Computed values

r²SCAN+SOC predicts that the (101) Mo₄VTa₅ surface in P4/mmm, No. 123 (9.4 Å thick film) has a N(E) within ~0.2 eV of EF of 0.924 states/eV per atom.